First-principles data

[r2SCAN meta-GGA] cubic BiZr in P213, (001) face, 5.8 Å thick film: average distance from each atom to its closest neighbor = 3.036 Å, height difference between the highest and lowest nuclei in the film = 4.045 Å, shortest nearest-neighbor distance = 3.036 Å
[HSE06 hybrid DFT] monoclinic BaCoO5Ta in C2/c, (010) face, 9.5 Å thick film: theoretical electronic band gap = 2.6 eV
[EAM (force field)] rhombohedral CoNi3 in R-3m, (11-20) face, 4.9 Å thick film: surface energy per unit area = 2.1 J/m2
[r2SCAN meta-GGA] monoclinic C7Hf5Ti2 in C2/m, neutral Hf vacancy (site 1 of 3), supercell of 42 atoms: average outward relaxation of the first-neighbor shell around the defect = 0.124 Å, maximum atomic displacement in the host lattice = 0.141 Å
[MS1] InSb2Te4 in C2/m: average DOS within approximately ±0.4 eV of the Fermi level = 0.378 states/eV per atom
[GGA-PBEsol] orthorhombic PbRb2Te2 in Ibam, neutral Pb vacancy, supercell of 30 atoms (remark: doubtful: the moment doesn't fit the electron count, so bands are partly filled on this k-mesh): total spin moment ms of the cell = 1.889 μB, largest atomic spin magnetic moment = 0.129 μB
[r2SCAN meta-GGA] orthorhombic MnO8Sb2Sn in Cmmm, neutral O interstitial, supercell of 24 atoms (remark: not the ground state): average DOS within approximately ±0.4 eV of the Fermi level = 0.131 states/eV per atom, spin polarization near EF = 87.28 %, total spin moment ms of the cell = 9.825 μB, largest atomic spin magnetic moment = 4.200 μB
[HSE06 hybrid DFT] tetragonal HfSbTi in P4/nmm, Sn substituting for Sb, site fraction 1/8: average DOS within approximately ±0.4 eV of the Fermi level = 0.450 states/eV per atom
[r2SCAN+D3(BJ)] triclinic SSbSiTe2 in P1: heat of formation = -0.2 eV per atom
[HISS] hexagonal GeN2Zr3 in P63/mmc, neutral Ge vacancy, supercell of 36 atoms: average DOS within approximately ±0.4 eV of the Fermi level = 0.298 states/eV per atom
[WC] monoclinic C7Si5 in Pm, neutral C vacancy (site 6 of 7), 24-atom supercell, Si-rich conditions (remark: doubtful: it includes the strain energy of another functional's geometry): E_form = 2.0 eV
[HSE06 hybrid DFT] ScZrIrAg in F-43m, neutral Ag vacancy, 32-atom cell, from the pure elements (remark: doubtful: it includes the strain energy of another functional's geometry): E_form = 0.0 eV
[r2SCAN+SOC] orthorhombic Cu3La2Pt in Fmmm, Au substituting for Pt, site fraction 1/6: average DOS within approximately ±0.4 eV of the Fermi level = 0.606 states/eV per atom
[r2SCAN meta-GGA] Fe3Al2B2 in Cmmm, (100) surface, 4.3 Å film (remark: doubtful): surface energy per unit area = 2.7 J/m2
[SevenNet-0 (machine-learned potential)] orthorhombic Hf2LaNaO6 in Imm2, neutral La on the Hf site, 30-atom simulation cell, with respect to the elemental phases: E_form = 3.9 eV
[GGA-PBEsol] monoclinic MnNaO6Si2 in C2/c: net magnetization = 0.4 μB per atom